When zinc tetrafluoroborate (C2/c) is calculated with r2SCAN+rVV10 and r2SCAN, the electron Fröhlich coupling constant is 4.55, the electron polaron binding energy Ep is 236 meV, the electron-polaron mass m_pol is 2.6 m_0 and the mean polar LO phonon energy is 49 meV.